[vdW-DF-cx] MgBa, slab model of the (101) surface, approx. thickness 12 Å, La instead of the outermost Ba: E_vac − EF = 3.3 eV
[r2SCAN] Ag₄Pd₅Mg(1 1 0) slab (space group P4/mmm), film 6.7 angstroms in thickness (remark: doubtful: the cells may differ in a second way, such as a distortion that only some of them made, so their differences needn't come from the stated change): E_vac − EF = 4.7 eV
[PBEsol] AuTa₅(1 0 0) slab (space group Cmmm), film 3.4 angstroms in thickness: E_vac − EF = 3.9 eV
[PBEsol] Sn₂AsTe(11-20) slab (space group R-3m), film 4.2 angstroms in thickness: E_vac − EF = 4.6 eV
[r2SCAN] Pd₃Pt₄(1 0 0) slab (space group Immm), film 4.1 angstroms in thickness: E_vac − EF = 5.0 eV
[HSE06] ZnCo₂Ge(1 1 0) slab (space group P4/mmm), film 6.0 angstroms in thickness: E_vac − EF = 4.6 eV
[PBEsol] CuHf₂Ge(1 0 0) slab (space group P2₁/m), film 9.9 angstroms in thickness: E_vac − EF = 3.5 eV
[TM] Sb₅Se₈(0 0 1) slab (space group F-43m), film 11.7 angstroms in thickness: E_vac − EF = 4.7 eV
[r2SCAN] HfCoFeSi₂(1 0 0) slab (space group I-4m2), film 3.8 angstroms in thickness: E_vac − EF = 4.2 eV
[r2SCAN+rVV10] NbPd2 (space group I4/mmm), (110) surface, 11.8 Å film: E_vac − EF = 4.8 eV
[r2SCAN] Al₂AuSc₃, slab model of the (110) surface, approx. thickness 10 Å, In instead of the outermost Al: E_vac − EF = 4.3 eV
[HSEsol] Pd₃PtMg₂(0 1 0) slab (space group Cmmm), film 18.2 angstroms in thickness: E_vac − EF = 4.5 eV